Computed values

crystal & space group & method & real part of the relative permittivity at 633 nm & imaginary part of the dielectric function at 633 nm \\
\hline
EuSi2 & P6/mmm & r²SCAN & -15 & 16 \\
tetragonal SrAu2Si2 & I4/mmm & r²SCAN & 1.9 & 11 \\
orthorhombic NiPdGe2 & Pmn21 & r²SCAN & 3.0 & 25 \\
SrRuPdAs2 & I-4m2 & r²SCAN & 0.73 & 13 \\
tetragonal La2YMgCo & P4/mmm & r²SCAN & -6.0 & 15 \\
PtGe & C2/m & r²SCAN & -4.2 & 20 \\
monoclinic YAu2Ga3 & C2/m & r²SCAN & -1.1 & 26 \\
hexagonal Mg3Ni2Ir3B & P-62m & r²SCAN & -0.16 & 21 \\
orthorhombic TiWTc & Cmcm & r²SCAN & 13 & 34 \\
tetragonal RhPdPtSb & P4/nmm & r²SCAN & -4.3 & 19 \\
orthorhombic ordered RhSb0.5As0.5 & Pmn21 & r²SCAN & 7.9 & 22 \\
orthorhombic Cu8ZnIn2 & Immm & r²SCAN & -15 & 6.2 \\
tetragonal V5Re4 & I4/mmm & r²SCAN & 5.9 & 25 \\
tetragonal HoOs2Si2 & I4/mmm & r²SCAN & -0.10 & 7.7 \\
hexagonal Ca3Mg3In2 & P-62m & r²SCAN & -14 & 9.3 \\
tetragonal BaSnP & P4/nmm & r2SCAN+rVV10 & 4.0 & 11 \\
hexagonal Sc3RuIn3Si2 & P-62m & r²SCAN & 12 & 17 \\
LaAu2Sb & Pmmn & r²SCAN & -1.6 & 15 \\
orthorhombic Ca2Pd2Cd & Immm & r²SCAN & -3.8 & 9.8 \\
Co2RhIr & I-4m2 & r²SCAN & -5.2 & 45 \\
orthorhombic Pt3AgZn4 & Pmmm & r²SCAN & -7.4 & 9.8 \\
cubic NiPSe & P213 & r²SCAN & 10 & 15 \\
monoclinic La6Rh2Sn & C2/m & r²SCAN & -2.5 & 22 \\
tetragonal NbPd3Al2 & P4/mmm & r²SCAN & -6.7 & 11 \\
tetragonal Sc2Sb & I4/mmm & r²SCAN & 5.5 & 8.2 \\
rhombohedral Hf5N4 & R-3m & r²SCAN & -16 & 15 \\
YTi2Pd9 & P4/mmm & r²SCAN & -0.72 & 44 \\
orthorhombic La3YS4 & Cmmm & r²SCAN & -3.6 & 2.2 \\
orthorhombic Ba3InAlSn2 & Imm2 & r²SCAN & 8.8 & 15 \\
hexagonal CaCu4Ga & P-6m2 & r²SCAN & -11 & 7.2 \\
trigonal MnFe & P-3m1 & r²SCAN & -2.5 & 22 \\
tetragonal Ca2Zn3InAl4 & P-4m2 & r²SCAN & 4.7 & 26 \\